[AM05] Ba1 Bi1 Hg1 Na1 (F-43m, cubic): cell volume per atom = 32.8 Å³ per atom
[PET-MAD-S 1.6 (machine-learned potential)] W2 Zr5 (R-3m, rhombohedral): Voigt-Reuss-Hill Poisson ratio ν_VRH = 0.402, vL (polycrystal) = 3.696 km s⁻¹, transverse sound velocity vt of the polycrystalline aggregate = 1.498 km s⁻¹, θD from the mean sound velocity = 183.7 K
[PBEsol] C1 Si4 Sn3 (R3m, rhombohedral), at 3 GPa: density of states within about 0.2 eV of the Fermi energy = 0.240 states/eV per atom
[MACE-MPA-0 (machine-learned potential)] Cd2 In3 Ta1 Zn1 (C2/m, monoclinic): lowest optical-branch frequency at the BZ center (negative for an imaginary mode) = 24.67 cm-1
[PBEsol] C4H6O2S2 (P-1, triclinic): calculated direct band gap = 2.490 eV
[HSE06+BSE] F1 Ga1 N1 (C2/m, monoclinic): lowest direct exciton binding energy = 0.983 eV, energy of the first bright exciton = 3.153 eV, refractive index n at 589 nm with electron-hole interaction = 2.239
[SevenNet-0 (machine-learned potential)] Ag1 Ni1 Sc2 (P4/mmm, tetragonal): C44 = 20.98 GPa, Voigt-Reuss-Hill Poisson ratio ν_VRH = 0.385, vL (polycrystal) = 4.364 km s⁻¹, transverse sound velocity vt of the polycrystalline aggregate = 1.885 km s⁻¹, θD from the mean sound velocity = 241.0 K
[PBEsol] KSbF6 (Fm-3m): calculated density = 2.464 g/cm^3, average nearest-neighbor distance ⟨dNN⟩ = 1.995 Å, a-axis lattice constant = 9.049 Å, mean K-site bond distance (CN = 6) = 2.618 Å; vs experimental value: KSbF6 (cubic, Ia-3): density = 3.457 g/cm³
[r²SCAN] Mg1 O2 Zn1 (C2/m, monoclinic), -1.5% biaxial strain in the (001) plane (remark: doubtful): hole effective mass (harmonic mean over directions) = 1.074 m0
[r2SCAN+rVV10] Si9C7 (P3m1) (remark: doubtful: the cell's symmetry or starting geometry may have kept it from a lower structure): density of states within about 0.4 eV of the Fermi energy = 0.182 states/eV per atom
[PBEsol] Al2 Cd1 Mn1 (I4/mmm, tetragonal) (remark: not the ground state): calculated density = 6.136 g/cm^3, average nearest-neighbor distance ⟨dNN⟩ = 2.738 Å, a-axis lattice constant = 3.872 Å
[BLYP] Hf2 Si4 Ti1 Zr1 (Pm, monoclinic): density of states within about 0.2 eV of the Fermi energy = 0.274 states/eV per atom